Computed values

## Au2Ag3Zn6 [C2/m], (100) surface, 18.7 Å film
GAM results
remark: doubtful: it includes the strain energy of another functional's geometry
surface energy σ: 0.51 J/m^2

## Al1 Cs1 Se2 [C2/c], (001) surface, 11.1 Å film
HSE06 results
surface energy σ: 0.41 J/m^2

## Ru2CoAl3 [P-3m1], (10-10) surface, 10.8 Å film
HSE06 results
remark: doubtful: it includes the strain energy of another functional's geometry
surface energy σ: 3.00 J/m^2

## Cu1 Pt5 [C2/m], (100) surface, 11.6 Å film
MACE-MPA-0 (machine-learned potential) results
surface energy σ: 1.82 J/m^2

## La1 Li1 Sn2 [Cmcm], (001) surface, 11.3 Å film
HSE06 results
remark: doubtful: it includes the strain energy of another functional's geometry
surface energy σ: 0.70 J/m^2

## Mo5 Ta1 [P-3m1], (11-20) surface, 6.7 Å film
r2SCAN results
surface energy σ: 3.14 J/m^2

## La1 N1 Rh2 Si2 [I4/mmm], (100) surface, 6.0 Å film
HSE06 results
remark: doubtful: it includes the strain energy of another functional's geometry
surface energy σ: 1.92 J/m^2

## Ca3 Y1 [P4/nmm], (100) surface, 9.4 Å film
PBEsol results
surface energy σ: 0.70 J/m^2

## Hg1 S3 Zn2 [Cmc21], (110) surface, 7.6 Å film
HSE12 results
remark: doubtful: it includes the strain energy of another functional's geometry
surface energy σ: 0.32 J/m^2

## Ag2 Cu1 Se4 Sn1 [I-42m], (100) surface, 5.7 Å film
r2SCAN results
surface energy σ: 0.56 J/m^2

## Br1 Cs2 I3 Sn1 [Immm], (100) surface, 11.5 Å film
rMS-RPBEl results
remark: doubtful: it includes the strain energy of another functional's geometry
surface energy σ: 0.02 J/m^2

## Sc2 Y3 [R-3m], (11-20) surface, 6.8 Å film
r2SCAN results
surface energy σ: 1.17 J/m^2

## MnRh2Sb [I4/mmm], (100) surface, 6.1 Å film
HSE06 results
remark: doubtful: it includes the strain energy of another functional's geometry
surface energy σ: 1.49 J/m^2

## In1 Mg7 Sn2 [I4/mmm], (100) surface, 9.6 Å film
HSE06 results
remark: doubtful: it includes the strain energy of another functional's geometry
surface energy σ: 0.60 J/m^2

## K1 O2 Sc1 [P63/mmc], (11-20) surface, 4.8 Å film
HSE12 results
remark: doubtful: it includes the strain energy of another functional's geometry
surface energy σ: 1.20 J/m^2

## S1 Zn2 Zr4 [C2/m], (100) surface, 8.9 Å film
r2SCAN results
surface energy σ: 1.90 J/m^2